{"formula": "Na2Li2CaBi2", "sg": "R-3m", "case": "(11-20) surface, 12.3 Å film", "xc": "DFT-HSE06", "electron affinity χ [eV]": 3.05}
{"formula": "LaBiO2Se", "sg": "P21/m", "case": "(010) surface, 8.1 Å film", "xc": "DFT-PBEsol", "electron affinity χ [eV]": 2.11}
{"formula": "Ba2HfO4(001) surface", "sg": "I4/mmm", "case": "13.3 Å film", "xc": "revTPSS", "electron affinity χ [eV]": 0.73}
{"formula": "SnHgS2(001) surface", "sg": "P-1", "case": "9.2 Å film", "xc": "DFT-HSE06", "electron affinity χ [eV]": 5.69}
{"formula": "NaAcPb2S4(100) surface", "sg": "I4/mmm", "case": "5.9 Å film", "xc": "BEEF-vdW", "electron affinity χ [eV]": 2.48}
{"formula": "mercuric sulfide(100) surface", "sg": "Pmmn", "case": "8.4 Å film", "xc": "EV93", "electron affinity χ [eV]": 4.32}
{"formula": "Al3PAsSb(110) surface", "sg": "C222_1", "case": "11.0 Å film", "xc": "DFT-HSE06", "electron affinity χ [eV]": 3.88}
{"formula": "AlBNP", "sg": "P3m1", "case": "(11-20) surface, 9.5 Å film", "xc": "DFT-r2SCAN", "electron affinity χ [eV]": 3.25}
{"formula": "SnAt2", "case": "substitutional In on the Sn site in a sheet, 1 in 12", "xc": "DFT-r2SCAN", "electron affinity χ [eV]": 4.71}
{"formula": "magnesium boron nitride(110) surface", "sg": "P4/mmm", "case": "8.7 Å film", "xc": "optB88-vdW", "electron affinity χ [eV]": 3.46}
{"formula": "Hg2ZnO3", "sg": "Cmc21", "case": "(100) surface, 5.3 Å film", "xc": "HISS", "electron affinity χ [eV]": 2.96}
{"formula": "Ga2Al3N5(001) surface", "sg": "C2/m", "case": "9.2 Å film", "xc": "DFT-PBEsol", "electron affinity χ [eV]": 3.18}
{"formula": "Hf3S5Te", "sg": "P31m", "case": "two-dimensional (2D) nanosheet, 2 layers", "xc": "HSE12", "electron affinity χ [eV]": 4.74}
{"formula": "Ga2BiSbO8(010) surface", "sg": "Cmmm", "case": "10.0 Å film", "xc": "DFT-PBEsol", "electron affinity χ [eV]": 7.12}
{"formula": "SrAuAs", "sg": "P-6m2", "case": "(11-20) surface, 8.9 Å film", "xc": "DFT-HSE06", "electron affinity χ [eV]": 3.20}
{"formula": "Mn2ZnO6", "sg": "P-31m", "case": "(10-11) surface, 11.9 Å film", "xc": "DFT-HSE06", "remark": "doubtful", "electron affinity χ [eV]": 7.35}